Simulation summary

hexagonal Mg (10-10) on a rhombohedral GaF3 (01-12) substrate by r2SCAN+rVV10 => shortest distance across 1.97 Å, interface dipole -2.07 eV
cubic LaMg3 (110) on a rhombohedral Sb2Te3 (0001) substrate by r2SCAN+rVV10 => shortest distance across 2.68 Å, interface dipole -0.76 eV
tetragonal NbIr (110) on a cubic PtP2 (100) substrate by r2SCAN+rVV10 => shortest distance across 2.27 Å, interface dipole -0.69 eV
TiCu/Si (111) by DFT-r2SCAN => interface energy 0.21 J/m²